Computed values

At the r2SCAN meta-GGA level, Li3MnO3 (P42/mnm) shows an E$_{f}$ of -2.09 eV atom⁻¹.